{"formula": "C6H8Li2O10S2", "sg": "#2", "xc": "r2SCAN+rVV10 shifted to the HSE06 gap", "refractive index at long wavelengths": 1.69, "electronic permittivity": 2.85, "refractive index at 589 nm": 1.72, "birefringence at long wavelengths": 0.258, "birefringence at 589 nm": 0.295, "Abbe number": 29}